Calculations on atomic N adsorbed on Rh(111) precovered with 4.0 NH per nm² (1.01 nm² cell) with rev-vdW-DF2 (remark: this method missed its lab check on clean surfaces) yield a reaction energy of formation from gaseous NH3 and gaseous H2 of 0.47 eV and a ΔE_ads relative to the clean surface (positive = weaker adsorption) of 0.12 eV.
Calculations on AlF3_ads on molybdenum (321) with detailed balance with unit sticking on r2SCAN+rVV10//rev-vdW-DF2 (remark: the same calculation in rev-vdW-DF2 missed its lab check on binding energies) yield a common logarithm of the desorption rate coefficient k_des in s⁻¹ at 200 °C of -15.7, a common logarithm of the desorption rate coefficient k_des in s⁻¹ at 300 °C of -10.2 and a common logarithm of the desorption rate coefficient k_des in s⁻¹ at 400 °C of -6.3.
Calculations on CH3CH(CH3)CH3(a) → CH3CH(CH2)CH3(a) + H(a) on IrAl(110)-Al/Ir with RPBE//rev-vdW-DF2 (remark: the reactant is unbound in this method, so this means little) yield an intrinsic activation energy of the surface step, from the adsorbed reactant of 0.82 eV.
With rev-vdW-DF2//r2SCAN+rVV10, we obtain for the reaction [C4H9O3P]H* + Hf(OtBu)4 → [C4H9O3P]Hf(OtBu)3* + tBuOH (Hf(OtBu)4 = tetrakis(tert-butoxo)hafnium) at a full inhibitor layer of butylphosphonic acid (bound by BuPO3H2 + OH* → PC4H10O3* + H2O; 3.4 per nm²), less one molecule per cell, on amorphous SiO2 with 4.1 OH per nm² (1.45 nm² cell) (remark: not checked against measurements; a chelated product may be lower; one patch of a glass that a learned potential made; the slab has a lower form) a reaction energy from the separated reactants to the adsorbed products of -1.72 eV and a ΔEr for non-interacting reactants going to non-interacting products of -1.09 eV.